* sigma-5 (310)[001] symmetric tilt grain boundary in fcc Al with Zn impurity, solute swapped for an Al atom 1.8 Å from the plane of the boundary, one per 1.01 nm² of boundary area: r²SCAN (remark: this method missed its lab check) segregation energy ΔE_seg from a bulk Al substitutional site (negative if bound) -0.08 eV